zinc-blende GaAs, point defect C_i, charge 0, spin 1, about Cs symmetry, nucleus: As with 1 C at 1.84 Å and 2 Ga at 2.41 Å, 1.84 Å from the atom with the most spin; DFT-HSE06; ⁷⁵As nuclear quadrupole coupling constant: 87.5 MHz; electric field gradient asymmetry parameter: 0.03; local spin population from Voronoi analysis: 0.643 electrons; net s-electron spin within the atom's projector augmented-wave sphere: 0.007 electrons; site-projected net spin of p character (PAW sphere): 0.300 electrons; d contribution to the site's PAW-sphere spin magnetisation: 0.015 electrons